Formula & Space group & observed & Theory & Remark & Result \\
\hline
Mg3TeO6 (magnesium orthotellurate) & R3 & Mg3TeO6 (rhombohedral Mg3TeO6 type, R-3): density 4.47 g/cm³ (X-ray density) & DFT (r2SCAN) & - & ρ 4.68 g/cc; energy above the convex hull of competing phases 11 meV/atom; cohesive energy 4.78 eV per atom \\
Dy3Ni19B10 & C2/m & - & DFT (r2SCAN) & 4f moments left out & magnetic moment 0.00 μB per atom \\